First-principles data

tetragonal CsKNa2Li12Si4O16 in I4/m by r2SCAN meta-GGA -> effective mass of electrons 0.55 m_e
Fr2Np(AsO4)2 in I41/amd by r2SCAN+U -> magnetization 0.14 T